Crystal	Symmetry	System	Theory	Result
CuKO	I4/mmm, #139	+3% (001) biaxial strain, out-of-plane dimension fixed	r²SCAN+D3(BJ)	energy relative to the unstrained structure 9.570 meV/atom; average in-plane normal stress (+ tensile, − compressive) 2.480 GPa
AuPtLa2	R3m, #160	-	PET-MAD-S 1.6 (machine-learned potential)	volume 28.7 Å³/atom